Simulation summary

[r2SCAN shifted to the HSE06 gap] Gd4Zr3O12 (P1): refractive index at long wavelengths = 2.03, electronic permittivity = 4.11, refractive index at 589 nm = 2.06, birefringence at long wavelengths = 0.041, birefringence at 589 nm = 0.044, Abbe number = 43
[r2SCAN] TiP4 (C2/c, monoclinic): elastic constant (C46) = -0.9 GPa
[r2SCAN+U] BaVO(H2PO4)(PO4)·H2O (P21/c, monoclinic): site moments (V) = 0.72 μB
[r2SCAN] LaRh5Ge2 (Immm, orthorhombic): interband ε2 (3 eV) = 14, interband ε2 (5 eV) = 7.1
[r2SCAN] Nb2AuSn (I4/mmm): reflectance (450 nm) = 52 %, reflectance (550 nm) = 52 %, reflectance (633 nm) = 51 %, reflectance (650 nm) = 52 %
[r2SCAN+rVV10] Ba3Sb2F (Cmcm, orthorhombic): states at the Fermi level = 0.27 per eV per atom
[r2SCAN+rVV10] K2SrCdBiSb (Pmc21, orthorhombic): field gradient Vzz (Bi) = -45.0 ×10²¹ V/m², field gradient's asymmetry (Bi) = 0.64, quadrupole coupling size (Bi) = 460 MHz, highest NQR line (Bi) = 74.0 MHz, field gradient Vzz (Sb) = 20.1 ×10²¹ V/m², field gradient's asymmetry (Sb) = 0.90
[r2SCAN shifted to the HSE06 gap] Cs3SrHg2F9 (P-3m1, trigonal): refractive index at 589 nm (across c) = 1.61, refractive index at 589 nm (along c) = 1.60
[r2SCAN] YPaN2Te (I4mm): distance to the next valence band = 0.00 eV
[r2SCAN+rVV10] CsBi2Cl7 (Cmmm, orthorhombic): quadrupole coupling size (Bi) = 113 MHz, highest NQR line (Bi) = 17.7 MHz
[HSE06] NiMnAsO6 (P-31c, trigonal): computed band gap = 0.00 eV
[r2SCAN+rVV10] C7H17Br2MnNO4 (P21, monoclinic): electrons per atom (filled shells, N 2p) = 3.4, band centre from the valence band top (filled shells, N 2p) = -8.35 eV, electrons per atom (filled shells, H 1s) = 0.6, band centre from the valence band top (filled shells, H 1s) = -6.10 eV, electrons per atom (filled shells, Mn 3d) = 5.2, band centre from the valence band top (filled shells, Mn 3d) = -1.74 eV
[r2SCAN] VNi5 (Cmmm, orthorhombic): formation energy = -0.13 eV/atom
[r2SCAN with spin–orbit coupling] TlS2AtO8 (C2/m, monoclinic): valence spin splitting = 0.00 meV, valence spin splitting coefficient α = 0.00 eV Å, conduction spin splitting = 0.00 meV, conduction spin splitting coefficient α = 0.00 eV Å
[r2SCAN+rVV10] SiOCl2 (P-1): electron mass (at 20° from the normal to the bc plane) = 0.45 m_e, electron mass (at 13° from [01−1]) = 0.59 m_e, electron mass (at 14° from [111]) = 0.65 m_e
[r2SCAN] La2RuIr3Si4 (P-4m2, tetragonal) (remark: metallic, and in good metals electrons carry most of the heat): bulk over shear modulus = 2.79, longitudinal sound speed = 5.00 km/s, transverse sound speed = 2.46 km/s, mean sound speed = 2.77 km/s, Debye temperature = 317 K, minimum lattice thermal conductivity = 0.82 W/(m K)
[HSE06] CsK2VCl6 (R3, rhombohedral): computed least direct gap = 3.21 eV
[r2SCAN] Na2AuF6 (P21/c, monoclinic): nearest neighbours (Au–F) = 1.93 Å, nearest neighbours (Na–F) = 2.31 Å
[r2SCAN+rVV10] Rb2PaI5Cl (I4mm, tetragonal): magnetic moment = 0.00 μB/atom
[r2SCAN+rVV10] SrGe3Se4 (Pm): nearest neighbours (Ge–Se) = 2.45 Å, nearest neighbours (Sr–Se) = 3.06 Å
[r2SCAN+rVV10] Cs6H2Br3Cl (C2/m, monoclinic): quadrupole coupling size (Cl) = 1.05 MHz, highest NQR line (Cl) = 0.528 MHz
[r2SCAN] TiPd5Al2 (I4/mmm): shear modulus = 65.7 GPa, Young's modulus = 176 GPa, Poisson ratio = 0.34, density = 9.10 g/cm³, hydrostatic bulk modulus = 182 GPa, universal anisotropy index = 2.1
[r2SCAN shifted to the HSE06 gap] K3SiH7 (C2/m, monoclinic): refractive index at long wavelengths = 1.68, electronic permittivity = 2.84, refractive index at 589 nm = 1.72, birefringence at long wavelengths = 0.013, birefringence at 589 nm = 0.016, Abbe number = 24
[r2SCAN+rVV10] RbKZn2Cl6 (C2/c, monoclinic): formation energy = -1.77 eV/atom